{"formula": "free-standing rock-salt (Fm-3m) GaN(110) slab with 7 cation layers", "case": "bare", "xc": "r2SCAN+rVV10", "remark": "not checked against measurements; unsure, as the film's gap is nearly or fully closed in r2SCAN+rVV10; it may have no barrier to the lower form; only metastable", "specific surface energy (mean of both faces) [J/m2]": 2.4, "total energy minus that of bulk wurtzite (B4, P63mc) [meV per cation]": 1404.6, "energy relative to the most stable structure found for this film [meV per cation]": 249, "absolute value of the vacuum-level discontinuity across the film [eV]": 0.00}